InGaZnO$_4$ in a low-density amorphous state at 4.75 g/cm³, O atom (neighbours Ga at 1.86 Å (which has 4 O), Ga at 1.87 Å (3 O), Ga at 1.94 Å (4 O); 3.0 Å from the defect) at an O vacancy with two H 3.0 Å away (charge +1; as H2; the missing O was bonded to 1 Ga and 2 Zn; the metals nearest to the vacant site are Ga at 1.8 Å, Zn at 2.6 Å, Zn at 2.8 Å, In at 3.1 Å and Ga at 3.7 Å)
functional: HSE06 on r2SCAN geometries
remark: a learned potential made the glass; the structure isn't a minimum in HSE06; this form is never the stable one in HSE06
local s spin magnetization inside the PAW sphere: 0.005 electrons
n$_p$↑ − n$_p$↓ within the atomic PAW sphere: 0.053 electrons

amorphous Ga2O3, O atom (neighbours Ga at 1.85 Å (which has 2 O), Ga at 1.90 Å (5 O), Ga at 1.95 Å (6 O); 2.85 Å from the defect) at an O vacancy holding one H (charge 0; as H on metal; the missing O was bonded to 3 Ga; nearest metals Ga at 1.9 Å, Ga at 2.2 Å, Ga at 2.3 Å, Ga at 3.0 Å and Ga at 3.5 Å)
functional: HSE06 on r2SCAN geometries
remark: a learned potential made the glass; this form is never the stable one in HSE06
local s spin magnetization inside the PAW sphere: 0.011 electrons
n$_p$↑ − n$_p$↓ within the atomic PAW sphere: 0.066 electrons